orthorhombic Ba₂SrZnS₄ (Cmmm, no. 65); PBEsol (remark: doubtful); mean clamped-ion dielectric constant 5.907; long-wavelength index of refraction (isotropic average) 2.430
Pb4Cd2S3Se3 (C2/m); r²SCAN; E_f -0.7 eV/atom
LaRh2SiAs (I4mm); PBEsol; density of states within about 0.2 eV of the Fermi energy 0.560 states/eV per atom; arithmetic mean of the Voigt and Reuss shear moduli 79.24 GPa; Young's modulus E in the Hill approximation 200.6 GPa; C11 237.7 GPa; C12 93.02 GPa; C13 104.2 GPa
monoclinic Hf₄S₅Te₃ (Pm, no. 6), under uniaxial strain of +1.6% in the [100] direction, other dimensions fixed; rVV10; density of states within about 0.4 eV of the Fermi energy 0.171 states/eV per atom; elastic strain energy 2.146 meV per atom; applied uniaxial stress (σ > 0 for tension) 1.608 GPa
Ru2ZnP (P4/mmm); PET-MAD-S 1.6 (machine-learned potential); atomic volume 13 Å³ per atom
rhombohedral WNbC₂ (R3m, no. 160); PBEsol+SOC; density of states within about 0.2 eV of the Fermi energy 0.368 states/eV per atom; average electron speed at the Fermi level 4.837 10⁵ m/s
K4SeSO6 (P3m1); r²SCAN+D3(BJ); lowest ω_opt(Γ) (< 0 if imaginary) -65.68 cm⁻¹; mean clamped-ion dielectric constant 2.483; long-wavelength index of refraction (isotropic average) 1.576; birefringence (ne − no) -0.045
orthorhombic Ti₂VSi₂Ge (Cmmm, no. 65); RPA@r²SCAN; E_f -0.4 eV/atom